DFT results

Within r2SCAN+U shifted to the HSE06 gap, Ca2CrNbO6 (I4/m) is found to have an E_onset (direct absorption, α = 1/μm) of 4.37 eV, a calculated absorption edge offset above E_g of 0.77 eV, an E_onset (direct absorption, α = 10/μm) of 4.51 eV, an optical absorption coefficient for vertical transitions at a wavelength of 589 nm of 0.00 per μm and an ideal solar conversion efficiency of a 0.5 micron thick PV cell without phonon-assisted absorption of 0.0 %.

Within r2SCAN, Al5MoRu6 (Cmmm) is found to have a volume-normalized absorption cross section of a small nanosphere in water (400–700 nm) of 9.2 μm²/μm³ and a volume-normalized absorption cross section of a small nanosphere in water (700–1350 nm) of 7.2 μm²/μm³.

Within r2SCAN, Zr6NbIn (Pm-3) is found to have a C11 of 151 GPa, a C12 of 76.0 GPa and a C44 of 29.4 GPa.

O8ScSi2Ta (I-4m2) was studied in r2SCAN, where its VB1–VB2 splitting equals 0.24 eV.

Within r2SCAN, the 99Ru Mössbauer parameters of Ag2F6Ru (P4/mnc) is found to have an isomer shift at Ru nuclei with respect to a metallic Ru absorber of -0.34 mm/s, a ruthenium nuclear quadrupole coupling e²Qq of 1.44 mm/s, a principal component of the electric field gradient at the ruthenium site of 18.6 ×10²¹ V/m² and a ruthenium electric field gradient (EFG) asymmetry parameter of 0.00.

BMgPt2Rh (P4/mmm) was studied in r2SCAN, where its principal component of the electric field gradient at the boron site equals -0.10 ×10²¹ V/m², its boron electric field gradient (EFG) asymmetry parameter equals 0.00, its B quadrupolar coupling constant C_Q (absolute value) equals 0.093 MHz and its highest nuclear quadrupole resonance frequency of boron equals 0.047 MHz.

Within r2SCAN, IrLaNi (P-6m2) is found to have a first-neighbor distance r(Ni–Ir) of 2.39 Å and a first-neighbor distance r(La–Ir) of 3.16 Å.

Within r2SCAN, ordered Ba0.75Sr0.25Zn2 (P3m1) is found to have a volume-normalized absorption cross section of a small nanosphere in water (400–700 nm) of 17 μm²/μm³ and a volume-normalized absorption cross section of a small nanosphere in water (700–1350 nm) of 5.2 μm²/μm³.

Within r2SCAN, La11Ni4Ge6 (C2/m) is found to have an orbital-resolved DOS at E_F for La 5d (eV⁻¹ per La atom) of 0.64, an orbital-resolved DOS at E_F for La 4f (eV⁻¹ per La atom) of 0.052, an orbital-resolved DOS at E_F for Ni 3d (eV⁻¹ per Ni atom) of 0.27, an orbital-resolved DOS at E_F for Ge 4s (eV⁻¹ per Ge atom) of 0.007 and an orbital-resolved DOS at E_F for Ge 4p (eV⁻¹ per Ge atom) of 0.18.

YPdAuSn (F-43m) was studied in r2SCAN, where its volume-normalized absorption cross section of a small nanosphere in water (400–700 nm) equals 27 μm²/μm³ and its volume-normalized absorption cross section of a small nanosphere in water (700–1350 nm) equals 3.7 μm²/μm³.

ScCoIr2B (P4/mmm) was studied in r2SCAN, where its site-resolved magnetic moment (Sc) equals -0.12 μB, its site-resolved magnetic moment (Co) equals 1.54 μB, its site-resolved magnetic moment (Ir) equals 0.11 μB and its site-resolved magnetic moment (B) equals -0.03 μB.

Within HSE06, Al2B3HO8 (Pnma) is found to have a calculated minimum vertical gap between the valence and conduction bands of 7.26 eV and a calculated E_g (with SOC) of 7.26 eV.

Within r2SCAN, Cu2ScZn4 (I4/mmm) is found to have an average Bader volume of Sc of 11.6 Å^3, an average Bader volume of Cu of 13.5 Å^3 and an average Bader volume of Zn of 15.2 Å^3.

CaO6V2 (C2/c) was studied in r2SCAN, where its m*_h,b equals 4.8 m_e, its m_h* (8° from a) equals 5.2 m_e and its hole effective mass at 8° from the normal to the ab plane equals 25 m_e.

FO2PbSc (P4mm) was studied in r2SCAN, where its per-atom electron population of the occupied Pb(6s) states equals 1.8, its normalized first moment of the occupied Pb 6s projected density of states about the VBM equals -5.44 eV, its per-atom electron population of the occupied Pb(6p) states equals 1.0, its normalized first moment of the occupied Pb 6p projected density of states about the VBM equals -2.64 eV, its per-atom electron population of the occupied Sc(3d) states equals 1.1 and its normalized first moment of the occupied Sc 3d projected density of states about the VBM equals -3.16 eV.

Ti2CO (I41/amd) was studied in r2SCAN, where its product of resistivity and electron mean free path along the least favourable axis equals 37.9 ×10⁻¹⁶ Ω m².